First-principles data

Calculations on TaNb2Au2 (space group I4/mmm) with r2SCAN yield an ε2 at 3 eV excluding the intraband (Drude) term of 18 and an ε2 at 5 eV excluding the intraband (Drude) term of 13.
Calculations on C5H8N2O (space group P-1) with r2SCAN+rVV10 yield an effective electron mass at 13° to the ab-plane normal of 2.1 m0, a me* (8° from [100]) of 3.7 m0 and a me* at 22° from the (010) plane normal of 8.4 m0.
With r2SCAN+U, we obtain for FeNa2O6Re (space group R-3) a Fe-site μ_spin magnitude (incl. SOC) of 4.00 Bohr magnetons.
With r2SCAN, we obtain for Cs4F12GaNa2Sc (space group R-3m) a me* of 3.00 m0.
With r2SCAN, we obtain for Sn-119 Mossbauer data on IrRhSnZn (space group F-43m) a Sn isomer shift δ (vs. CaSnO3 or SnO2) of 1.09 mm/s and a Mössbauer quadrupole splitting of tin of 0.00 mm/s.
Calculations on HfLiS4Sc (space group Imma) with r2SCAN yield a hole mass along the a-axis of 0.83 m0, a c-axis hole mass mh,c of 0.99 m0 and a hole eff. mass (b direction) of 1.1 m0.
With r2SCAN, we obtain for Sr3Cu4Sn4 (space group Immm) an atomic volume of 24.8 Å3/atom.
With r2SCAN, we obtain for Pt2Ta (space group Cmcm) a Re(ε) at 633 nm of 22 and a dielectric loss factor ε″ at 633 nm wavelength of 15.
Calculations on Al6Mn6Y (space group Imm2) with r2SCAN yield a magnetic moment of 0.00 μB per atom.
With r2SCAN+rVV10, we obtain for Cl6LiNp (space group C2/m) an atomic volume of 25.8 Å3/atom.
Calculations on Ag2Rb2S4Si (space group C2/c) with r2SCAN+rVV10 yield a mean atoms-in-molecules (AIM) charge on Rb of 0.82 e, a mean atoms-in-molecules (AIM) charge on Ag of 0.35 e, a mean atoms-in-molecules (AIM) charge on Si of 2.66 e and a mean atoms-in-molecules (AIM) charge on S of -1.25 e.
With r2SCAN, we obtain for CuGe3Pt4Y2 (space group P-4m2) a formation energy from the elements of -0.90 eV per atom.
With r2SCAN+rVV10, we obtain for Ba2Pd3Sb4Sc (space group P-4m2) an atomic volume of 25.3 Å3/atom.
Calculations on Sn-119 Mossbauer data on F16Sn6Ti (space group C2/c) with r2SCAN+rVV10 yield an average isomer shift relative to CaSnO3 or SnO2 of 3.70 mm/s.
Calculations on Ca2Pt3Si4Zr (space group P-4m2) with r2SCAN yield an ωp of 3.70 eV, a Fermi velocity vF (rms) of 5.37 ×10⁵ m/s, a figure of merit ρ0λ of 19.8 ×10⁻¹⁶ Ω m², a min. plasma freq. of 1.85 eV, a largest principal value of ωp of 4.33 eV and a ρλ product along the best axis of 14.7 ×10⁻¹⁶ Ω m².
With r2SCAN, we obtain for CaCo4Ge2Sn4 (space group I-42m) an unsigned quadrupole coupling constant (QCC) of Ge of 76.0 MHz and a highest nuclear quadrupole resonance frequency of germanium of 12.6 MHz.